Task: estimate the BEEF-vdW on rescaled rev-vdW-DF2 geometries result for a layer of atomic N on the Si/Ti-terminated C54-TiSi2(131) surface (axes a < b < c, 9.5 N atoms/nm²) (remark: the same calculation in rev-vdW-DF2 missed its lab check on pure metals; the layer reconstructs the surface, and other reconstructions may be lower).
Answer: E_ads per N atom vs. gas-phase NH₃ − (3/2) H₂, negative when exothermic -0.17 eV